Calculated properties

crystal  space group  system  theory  electron affinity χ [eV]
potassium gold cobalt oxide K2AuCoO4  No. 38  (010)-oriented surface, 6.6 Å film  r²SCAN  3.21